First-principles data

Sr$_2$OBr$_2$ (space group Ibam, orthorhombic)
functional: WC
average volume per atom: 26.7 Å³/atom

Ti3FeRh2 (space group P4/mmm)
functional: SevenNet-l3i5 (machine-learned potential)
remark: doubtful: it relaxed to a cell whose proportions differ from the given one's by over 8%
average volume per atom: 14.3 Å³/atom

NiRhMg$_4$ (space group I422, tetragonal)
functional: r2SCAN+rVV10
average volume per atom: 17.4 Å³/atom

Y5C (space group C2/m)
functional: HSE12s
average volume per atom: 28.6 Å³/atom

B$_2$PSb (space group R3m, rhombohedral), +4.5% biaxial strain in the (11-20) plane
functional: r²SCAN
average volume per atom: 16.0 Å³/atom

PdZn3 (space group P63/mmc)
functional: optB86b-vdW
average volume per atom: 14.1 Å³/atom

Ru$_3$WN$_4$ (space group Pmm2, orthorhombic)
functional: MACE-MPA-0 (machine-learned potential)
average volume per atom: 10.1 Å³/atom

Ti$_2$K$_2$F$_4$BrCl$_3$ (space group I4mm, tetragonal)
functional: SevenNet-0 (machine-learned potential)
average volume per atom: 22.2 Å³/atom

ordered Ge$_{0.2}$Si$_{0.8}$ (space group I$\bar{4}$m2, tetragonal), at 1 GPa
functional: r²SCAN
average volume per atom: 20.4 Å³/atom

GaCuPt$_2$ (space group Fmmm, orthorhombic)
functional: GGA-PBEsol
average volume per atom: 13.8 Å³/atom

In5PAs4 (space group I-4m2)
functional: r²SCAN
average volume per atom: 27.9 Å³/atom

Zn$_4$InMg$_3$Ca$_2$ (space group C222, orthorhombic)
functional: HSE
average volume per atom: 22.9 Å³/atom